Calculated properties

crystal	case	functional	Seebeck coefficient S at T = 600 K and doping concentration 1e+18 cm⁻³ [μV/K]	Seebeck coefficient S at T = 600 K and doping concentration 1e+19 cm⁻³ [μV/K]	Seebeck coefficient S at T = 600 K and doping concentration 1e+20 cm⁻³ [μV/K]	Seebeck coefficient S at T = 600 K and doping concentration 1e+21 cm⁻³ [μV/K]
pucherite (BiVO4)	electrons in the conduction band	HSE06 with spin–orbit coupling	-791	-593	-395	-202